Calculations on an In atom (bonded to 5 O; 2.62 Å from the defect) at interstitial H (charge +1; as a hydroxyl; nearest metals Zn at 2.4 Å, In at 2.5 Å, Zn at 2.6 Å, In at 2.6 Å and In at 2.7 Å) in In-Zn-O in the amorphous phase (In:Zn at. ratio 1:1) with LAK on r2SCAN geometries (remark: such values missed their lab check, which had only other elements; a learned potential made the glass) yield a QCC C_Q for In-115 of 263 MHz.

Calculations on an ordered monolayer of the phosphonic acid C6H6F9O3P (R-PO(OH)2 → RPO3H* + H*, R = 1H,1H,2H,2H-perfluorohexyl, H* on a surface anion) on bare α-Al2O3(0001) (3.41 molecules per nm², 2 per cell) with rev-vdW-DF2 (remark: protons moved, so the layer isn't quite the equation's product; includes a rearrangement of the surface) yield a no. of gauche bonds in tails of 0 per cell, a number of adsorbate–surface bonds averaged over the molecules of 2 per molecule and a mean d(O_mol–Al_surf) of 1.79 Å.

Calculations on Y on Al's site in wurtzite AlN [P63mc] (neutral, 1e20 defects/cm³, averaged over directions) with PBEsol (partly with r2SCAN force constants) + T-matrix and Boltzmann transport (remark: the same calculation in r2SCAN missed its lab check) yield a lattice thermal conductivity (LTC) at T = 200 K of 167 W/(m·K), a lattice thermal conductivity (LTC) at T = 400 K of 98.3 W/(m·K) and a lattice thermal conductivity (LTC) at T = 600 K of 70.7 W/(m·K).

With RPBE//rev-vdW-DF2, we obtain for CH<sub>3</sub>Cl(ads) → CH<sub>3</sub>(ads) + Cl(ads) on Si-terminated NiSi<sub>2</sub>(111) (remark: the reactant is unbound in this method, so this means little) a forward activation barrier from the adsorbed reactant of 1.07 eV.